Computed values

When TaPtTe4 (#12) is calculated with PBE+D3(BJ), the ⟨d_NN⟩ (Te site, 3-fold coordination) is 2.752 Å.
We ran DFT-r2SCAN on MnGaTe2I (#10) and found that its ⟨d_NN⟩ (Te site, 3-fold coordination) is 2.735 Å.
We ran PBE+D3(BJ) on NbPtTe4 (#10) and found that its ⟨d_NN⟩ (Te site, 3-fold coordination) is 2.754 Å.
We ran rev-vdW-DF2 on NbWTe4 (Cm) and found that its ⟨d_NN⟩ (Te site, 3-fold coordination) is 2.771 Å.